Calculated properties

Formula, Space group, System, Method, Remark, Result
BaPbSn2O6, "P4/mmm, No. 123", -, PBEsol, doubtful, hole mass (harmonic mean over directions) 1.429 m_e
YLuAl2O6, "P-3m1, No. 164", +0.8% biaxial strain in the (0001) plane, PBE, -, "hole mass (harmonic mean over directions) 1.176 m_e; energy relative to the unstrained cell 0.934 meV/atom; mean in-plane stress, positive in tension 1.760 GPa"
Ba2LaNbO6, "C2/m, No. 12", -, AM05, doubtful, hole mass (harmonic mean over directions) 1.786 m_e
lithium zinc orthophosphate, "I-4, No. 82", -1% uniaxial strain along [001], PBEsol, -, "hole mass (harmonic mean over directions) 2.763 m_e; energy relative to the unstrained cell 0.174 meV/atom; uniaxial stress, positive in tension -0.368 GPa"
ordered Ga0.75Al0.25P, "Amm2, No. 38", at 1.5 GPa, PBE+D3, -, hole mass (harmonic mean over directions) 0.238 m_e
ordered Ge0.5Si2.5N4, "I-4, No. 82", "+1.6% biaxial strain in the (001) plane, other dimensions held", LDA, doubtful, hole mass (harmonic mean over directions) 1.330 m_e
Pb2TiSnO6, "Pmm2, No. 25", -, PBE, -, hole mass (harmonic mean over directions) 0.545 m_e
ordered Mg0.5Zn0.5O, "I4_1/amd, No. 141", -, PBEsol, doubtful, hole mass (harmonic mean over directions) 0.821 m_e
ordered Sn0.5Ge0.5S0.25Se0.75, "Pm, No. 6", +2.25% shear strain between [001] and [100], PBE, -, hole mass (harmonic mean over directions) 0.436 m_e
high quartz (silicon dioxide), -, -, LDA, doubtful, hole mass (harmonic mean over directions) 2.992 m_e
Ba2BiNbO6, "Amm2, No. 38", -, PBE, doubtful, hole mass (harmonic mean over directions) 0.310 m_e
Ga2Al2P3As, Cm, +0.5% uniaxial strain along [001], PBE, -, "hole mass (harmonic mean over directions) 0.292 m_e; energy relative to the unstrained cell 0.184 meV/atom; uniaxial stress, positive in tension 0.607 GPa"
ordered Si0.5Ge0.5, "C2/c, No. 15", at 1.5 GPa, GFN1-xTB (tight binding), doubtful: the gap is so narrow that the bands may be inverted, hole mass (harmonic mean over directions) 0.182 m_e
ordered Mg0.75Zn0.25S0.75Se0.25, "Pmm2, No. 25", "-3% biaxial strain in the (001) plane, other dimensions held", GLLB-SC, doubtful, hole mass (harmonic mean over directions) 0.939 m_e
Mg2PBr, R3m, -1% biaxial strain in the (11-20) plane, GLLB-SC, doubtful, hole mass (harmonic mean over directions) 0.572 m_e
In2Al2S3Se, Pm, +1.5% biaxial strain in the (010) plane, PBEsol, -, "hole mass (harmonic mean over directions) 0.557 m_e; energy relative to the unstrained cell 2.917 meV/atom; mean in-plane stress, positive in tension 1.397 GPa"
GeSi3O8, C2, -, LDA, -, hole mass (harmonic mean over directions) 2.350 m_e
Au3TaS2Te2, "Cmm2, No. 35", -0.8% biaxial strain in the (010) plane, LDA, -, "hole mass (harmonic mean over directions) 0.275 m_e; energy relative to the unstrained cell 1.015 meV/atom; mean in-plane stress, positive in tension -0.734 GPa"
LiCuIn2Te4, "I-4, No. 82", +3% biaxial strain in the (001) plane, PBEsol, -, "hole mass (harmonic mean over directions) 0.184 m_e; energy relative to the unstrained cell 7.065 meV/atom; mean in-plane stress, positive in tension 1.186 GPa"
cubic lead zirconium oxide, "Pm-3m, No. 221", -, PBE+U, doubtful, hole mass (harmonic mean over directions) 1.624 m_e
ordered Ga0.5Al0.5N, "P3m1, No. 156", -1.5% biaxial strain in the (0001) plane, PBE+D3(BJ), -, hole mass (harmonic mean over directions) 0.677 m_e
ordered Mg0.25Cd0.25Zn0.5O, "P3m1, No. 156", -, WC, -, hole mass (harmonic mean over directions) 0.526 m_e
GeHf3O8, "Pmmm, No. 47", -, PW91, -, hole mass (harmonic mean over directions) 2.059 m_e
Pb2ZnI6, "P3m1, No. 156", -, PBEsol, -, hole mass (harmonic mean over directions) 0.690 m_e
tellurium(II) iodide, "P4_2/mnm, No. 136", -, rev-vdW-DF2, -, hole mass (harmonic mean over directions) 0.471 m_e
rock salt rubidium bromide, -, -, r2SCAN, -, hole mass (harmonic mean over directions) 1.586 m_e
InGaAl4N6, Cm, +1.6% biaxial strain in the (100) plane, PBEsol, doubtful, hole mass (harmonic mean over directions) 0.878 m_e
AgTaO3, Pm-3m, -3% biaxial strain in the (001) plane, r2SCAN, -, "hole mass (harmonic mean over directions) 0.886 m_e; energy relative to the unstrained cell 41.64 meV/atom; mean in-plane stress, positive in tension -18.53 GPa"
ordered WSe1.25Te0.75, "P3m1, No. 156", "-1.5% uniaxial strain along [1-100], other dimensions held", RPBE, -, hole mass (harmonic mean over directions) 1.014 m_e
potassium hexafluoromanganate, "Fm-3m, No. 225", on the lattice of Rb2MnF6, r2SCAN, doubtful, hole mass (harmonic mean over directions) 8.350 m_e
KAgI2, P-3m1, -, r2SCAN, -, hole mass (harmonic mean over directions) 0.891 m_e
Ge5SiN8, I-4, +1.2% biaxial strain in the (001) plane, LDA, doubtful, hole mass (harmonic mean over directions) 1.436 m_e